1. LiRbTeCl6 [P312], neutral Cu_i defect, 27-atom simulation cell: DFT (LDA) (remark: doubtful: the cell, or its vacuum, may be too small for this result) calculated widest band gap in the vicinity of the Fermi level 0.879 eV, calculated energy gap between occupied and unoccupied states 0.000 eV